Formula  Symmetry  Case  Theory  Result
columbite-type V₂ZnO₆  -  Ni_{Zn}  r2SCAN with HSE06 band edges  PL FWHM (300 K, electron capture, initial charge +1) 0.53 eV
ScBiSe₃  P2₁/m  -  r2SCAN+rVV10  convex hull distance ΔE_hull 35 meV atom⁻¹; crystal binding energy relative to isolated atoms 4.15 eV per atom; theoretical density 5.95 g/cm3; ΔHf (incl. SOC) -1.118 eV per atom